According to HSE06-D3//r²SCAN+rVV10, AsH2(tBu) adsorbed on α-cristobalite SiO2(101) with 4.9 single silanols per nm² (coverage 0.61 per nm², intact) (remark: the same calculation in r2SCAN+rVV10 missed its lab check) has an electronic adsorption energy ΔE$_{ads}$, exothermic negative of -0.64 eV.